Calculated properties

Cu5InTe (P4/mmm) | MACE-MPA-0 (machine-learned potential) | average volume per atom: 16 Å³/atom
BaPt3P (P4mm) | OFR2 | average volume per atom: 19 Å³/atom
IrGe2 (#191) | MS-PBEl | average volume per atom: 16 Å³/atom
PdPt7In4 (#2) | r²SCAN | average volume per atom: 17 Å³/atom
CN (#58), uniaxial [010] strain of -0.5% | MACE-MPA-0+D3(BJ) (machine-learned potential) | average volume per atom: 6 Å³/atom
TaMoIr10 (#12) | r²SCAN | average volume per atom: 15 Å³/atom
Cu2CdSiS2Te2 (C2), -1% uniaxial strain along [001] | HSE | average volume per atom: 23 Å³/atom
Ti3Sn (#221), -0.8% (001) biaxial strain | HSE | average volume per atom: 18 Å³/atom
Ir6Zn3ZrAl2 (#71), -0.75% (100) biaxial strain | PET-OMat-S (machine-learned potential) | average volume per atom: 14 Å³/atom
Ta2MoLi (P4/mmm) | DFT-LDA | average volume per atom: 15 Å³/atom
MgLaLuSiO6 (#146) | MACE-MPA-0 (machine-learned potential) | average volume per atom: 11 Å³/atom
Ca3As2P (#189) | r²SCAN | average volume per atom: 26 Å³/atom
HfThBr8 (#119) | GGA-PBEsol | average volume per atom: 29 Å³/atom
Hg4S3Se (#156) | TPSS | average volume per atom: 28 Å³/atom
NaScSSe (#156) | PET-OMat-S (machine-learned potential) | average volume per atom: 24 Å³/atom
BaHBr2 (#10) | PET-OMat-S (machine-learned potential) | average volume per atom: 30 Å³/atom